Computed values

Fm-3m Rh(100) on Pnma SrHfO3(010) | r²SCAN+rVV10 | shortest distance across: 2.10 Å | interface dipole: 1.35 eV
Fm-3m KF(100) on R-3c Al2O3(11-23) | r²SCAN+rVV10 with HSE06 band edges | valence offset (film less substrate): -1.87 eV | conduction offset (film less substrate): -1.67 eV
Li3NbO4(100) (I-43m) grown on NaBr(100) (Fm-3m) | r²SCAN+rVV10 with HSE06 band edges | valence offset (film less substrate): -1.08 eV | conduction offset (film less substrate): -0.935 eV
LaMg2(111) (Fd-3m)/MgV2O6(201) (C2/m) | r²SCAN+rVV10 | shortest distance across: 1.97 Å | interface dipole: -2.86 eV